r2SCAN+SOC predicts that the (001) surface of SrLaCo [Cmcm] (9.8 Å film) has a work function of 2.19 eV.
PBEsol gives a (110)-oriented surface of W-Mo-Co compound WMo2Co2 [No. 107] (8.8 Å slab) a mean distance to the nearest neighbour of 2.448 Å, a distance between the film's outermost nuclei of 6.599 Å and a shortest distance between two atoms of 2.363 Å.
PET-OMat-S (machine-learned potential) predicts that Sn(Si) (3-fold site) in Yb3Si5 (ytterbium silicide) [No. 157] (1-in-15 replacement) has a substitution energy of 0.59 eV.
PET-OMAD-S (machine-learned potential) predicts that Ag3InGa2Se6 [C2/m] has a formation energy of -0.30 eV/atom.
LDA+SOC predicts that the (0001) surface of IrZn2Ge [P63/mmc] (12.3 Å film) has a density of states within about 0.2 eV of the Fermi level of 0.219 states/eV per atom.
HISS+SOC gives ZrSn2S6 (zirconium tin sulfide) [No. 162] a mean electron effective mass of 0.52 m_e.
BLYP predicts that a (010)-oriented surface of CuInS2 (copper indium sulfide) [No. 62] (9.5 Å slab) has an electron affinity of 4.36 eV. As measured, CuInS2 (chalcopyrite, I-42d) has an electron affinity of 4.04 eV.
HSE06 gives Sr2La2CoTe2O12 [R-3] (remark: doubtful: two programs disagree under PBEsol) a volume of 13.1 Å³/atom.
PBEsol gives the (110) surface of WMn2Ga [Fm-3m] (8.3 Å film) a mean distance to the nearest neighbour of 2.481 Å, a distance between the film's outermost nuclei of 6.680 Å and a shortest distance between two atoms of 2.438 Å.
r2SCAN predicts that the (11-20) surface of Sc4RhAu2Ag [R-3m] (4.7 Å film) has a surface energy of 1.19 J/m2.
HSE12s predicts that a 2D sheet of ZrTiS4 (zirconium titanium sulfide) has an electron affinity of 5.50 eV.
SG4 predicts that a (10-10)-oriented surface of Ca-Mg-Al compound CaMgAl [No. 189] (13.5 Å slab) has a work function of 3.01 eV.
r2SCAN+SOC gives Y2HfGa2 [P4/mbm] (remark: doubtful: it includes the strain energy of another functional's geometry) a formation energy of -0.54 eV/atom.
HSE06 gives the (11-20) surface of Y2PtAs2 [P63mc] (8.5 Å film) (remark: doubtful: it includes the strain energy of another functional's geometry) a surface energy of 1.27 J/m2.
PBEsol gives the (010) surface of Nb2W2Mo [Fmm2] (4.5 Å film) a work function of 4.58 eV.
rVV10 gives P(Se) (next to 3 Pt) in Pt3NiSe8 (platinum nickel selenide) [No. 166] (1-in-32 replacement) a density of states within about 0.4 eV of the Fermi level of 0.318 states/eV per atom.
HSE06 predicts that neutral Va(S) (next to 3 Nb) in Nb2PtS4Se2 [No. 12] (relative to the pure elements, supercell of 27 atoms) (remark: doubtful: it includes the strain energy of another functional's geometry) has a formation energy of 1.84 eV.
HSE06 predicts that Y2Cu2Te (yttrium copper telluride) [No. 187] has a density of states within about 0.4 eV of the Fermi level of 0.482 states/eV per atom.
HSE06 gives neutral Va(N) (site 2 of 2) in ScTi5N6 (scandium titanium nitride) [No. 12] (36 atoms per supercell) a density of states within about 0.4 eV of the Fermi level of 0.297 states/eV per atom.
PBEsol gives a (11-20)-oriented surface of LiO (lithium peroxide) [No. 187] (9.3 Å slab) an electron affinity of 2.47 eV.
r2SCAN gives a (100)-oriented surface of Cu3InSe4 (copper indium selenide) [No. 121] (8.4 Å slab) a density of states within about 0.2 eV of the Fermi level of 0.618 states/eV per atom.
PBEsol gives a (110) slab of Pd-Zn-In compound Pd8ZnIn2 (~12 Å thick, indexed on the ordered crystal's axes, outermost In replaced by Tl) a work function of 4.53 eV.
PET-OMat-S (machine-learned potential) predicts that neutral Va(Cu) (site 1 of 5) in Ag-Cu compound AgCu7 [No. 10] (32-site supercell, μ_Cu at the Cu-rich limit) has a formation energy of 1.15 eV.
r2SCAN predicts that neutral Va(Si) (site 2 of 5) in Ge2Si9C [No. 8] (relative to the pure elements, supercell of 48 atoms) (remark: doubtful) has a formation energy of 2.61 eV.
PBEsol gives Cr(Mg) in trirutile-type Bi2MgO6 (1-in-4 replacement) (remark: doubtful: the moment doesn't fit the electron count, so bands are partly filled on this k-mesh) a net spin moment of the cell of 2.553 μB and a largest spin moment on one atom of 2.206 μB.
r2SCAN gives the Sc-Pd-Ga compound Sc5PdGa4 [No. 123] a volume of 18.5 Å³/atom.
PBEsol gives the (001) surface of RuNiAl [Cmcm] (7.5 Å film) a density of states within about 0.2 eV of the Fermi level of 1.014 states/eV per atom.
PET-MAD-S 1.6 (machine-learned potential) predicts that the Ag-Cu-Al compound AgCu3Al3 [No. 160] has an elastic constant C44 of 45.05 GPa, a Poisson's ratio (Hill average) of 0.308, a longitudinal speed of sound in a polycrystal of 5.114 km/s, a transverse speed of sound in a polycrystal of 2.694 km/s and an elastic Debye temperature of 370.1 K.
PBEsol gives Sr(Ba) in Ba2CaAl2P4 (barium calcium aluminum phosphide) [No. 12] (25% Sr doping) a calculated widest gap near the Fermi level of 0.257 eV and a calculated gap between filled and empty levels of 0.257 eV.
r2SCAN predicts that the (11-20) surface of RaCa2As2 [P-3m1] (9.7 Å film) has a surface energy of 0.72 J/m2.
r2SCAN gives IrCo2 [C2/m] a density of states within about 0.2 eV of the Fermi level of 0.729 states/eV per atom, a spin polarisation near the Fermi level of -52.49 % and a largest spin moment on one atom of 1.998 μB.
LAK predicts that neutral Va(Zn) in Mg4Zn3O7 (magnesium zinc oxide) [No. 146] (relative to the pure elements, supercell of 28 atoms) (remark: doubtful: it includes the strain energy of another functional's geometry) has a formation energy of 5.03 eV.